α-cristobalite SiO2(101) with 4.9 F per nm², etch step (*O)SiF3 + HF(g) + NH3(g) → *OH + NH3(g) + SiF4(g) (HF breaking the last Si-O back bond, with NH3 as the proton's relay; once the site has reacted with 2 HF), 1.63 nm² cell; r2SCAN+rVV10 (remark: the saddle covers only a later part of the step); calculated band gap of the thin slab at the transition state, including surface states: 6.51 eV
InGaZnO4 (amorphous, low density, 5.53 g/cm³), In atom (bonded to 5 O at 2.05 to 2.43 Å), sample 4, generated by quenching, no defect introduced; LAK on r2SCAN geometries (remark: such values missed their lab check, which had only other elements; a learned potential made the glass); quadrupole coupling constant C_Q of ¹¹⁵In: -205 MHz